Within r2SCAN, tetragonal Ag<sub>2</sub>SbAlTe<sub>4</sub> [I-4] is found to have a m<sub>h</sub>* (harmonic average over directions) of 0.448 m_e. Within PBEsol, cubic ZrAuGa [F-43m] (remark: doubtful: two programs disagree under PBEsol) is found to have a volume per atom of 20.1 A^3/atom.